DFT results

orthorhombic CaO₆Sr₂V₂ (Imm2) | r2SCAN | computed E_CBM − E_VBM over the mesh k-points only (may exceed the true Eg, taken as 0 if below 0.1 eV): 0.00 eV
tetragonal Al₈Cr₄Dy (I4/mmm) | PBE (remark: 4f levels left out) | computed E_CBM − E_VBM over the mesh k-points only (may exceed the true Eg, taken as 0 if below 0.1 eV): 0.00 eV
monoclinic B₂Be₂Cr₅Tm₂ (C2/m) | PBE (remark: 4f levels left out) | computed E_CBM − E_VBM over the mesh k-points only (may exceed the true Eg, taken as 0 if below 0.1 eV): 0.00 eV
monoclinic F₉LiPbV₂ (C2/c) | r2SCAN | computed E_CBM − E_VBM over the mesh k-points only (may exceed the true Eg, taken as 0 if below 0.1 eV): 1.06 eV
rhombohedral Gd₄Ir₉Si₅ (R3̄m) | PBE+U | computed E_CBM − E_VBM over the mesh k-points only (may exceed the true Eg, taken as 0 if below 0.1 eV): 0.00 eV
orthorhombic CrF₇MgRb (Cmcm) | PBE+U | computed E_CBM − E_VBM over the mesh k-points only (may exceed the true Eg, taken as 0 if below 0.1 eV): 2.15 eV
Sr2IrMnO6 (P21/c) | r2SCAN | computed E_CBM − E_VBM over the mesh k-points only (may exceed the true Eg, taken as 0 if below 0.1 eV): 0.00 eV
orthorhombic Gd₂Ge₅Ru₃ (Ibam) | PBE+U | computed E_CBM − E_VBM over the mesh k-points only (may exceed the true Eg, taken as 0 if below 0.1 eV): 0.00 eV
monoclinic Ca₂CrO₈V₂ (C2/m) | r2SCAN | computed E_CBM − E_VBM over the mesh k-points only (may exceed the true Eg, taken as 0 if below 0.1 eV): 0.47 eV
orthorhombic CrKO₅V (Pmn2₁) | PBE+U | computed E_CBM − E_VBM over the mesh k-points only (may exceed the true Eg, taken as 0 if below 0.1 eV): 0.50 eV
hexagonal Re₃VZr₂ (P6₃/mmc) | PBE | computed E_CBM − E_VBM over the mesh k-points only (may exceed the true Eg, taken as 0 if below 0.1 eV): 0.00 eV
orthorhombic GeNaNi₃Si (Imm2) | PBE | computed E_CBM − E_VBM over the mesh k-points only (may exceed the true Eg, taken as 0 if below 0.1 eV): 0.00 eV
orthorhombic Co₂CuO₄ (Imma) | r2SCAN | computed E_CBM − E_VBM over the mesh k-points only (may exceed the true Eg, taken as 0 if below 0.1 eV): 0.00 eV
hexagonal B₃Co₇Sm₂ (P6/mmm) | PBE (remark: 4f levels left out) | computed E_CBM − E_VBM over the mesh k-points only (may exceed the true Eg, taken as 0 if below 0.1 eV): 0.00 eV
RbTlV2O6 (Pm) | r2SCAN | computed E_CBM − E_VBM over the mesh k-points only (may exceed the true Eg, taken as 0 if below 0.1 eV): 2.51 eV
triclinic CrMoO₇V (P1̄) | r2SCAN | computed E_CBM − E_VBM over the mesh k-points only (may exceed the true Eg, taken as 0 if below 0.1 eV): 1.95 eV